HSE06 on r2SCAN geometries run on InGaZnO4 in a low-density amorphous state at 5.24 g/cm³, O atom (bonded to 2 In and 1 Ga; 3.65 Å from the defect) at an O vacancy (charge 0; the missing O was bonded to 1 In and 3 Zn; nearest metals Zn at 1.8 Å, In at 1.9 Å, Zn at 2.3 Å and Zn at 2.7 Å) (remark: such values missed their lab check; a learned potential made the glass) finished: C_Q(¹⁷O) = 5.49 MHz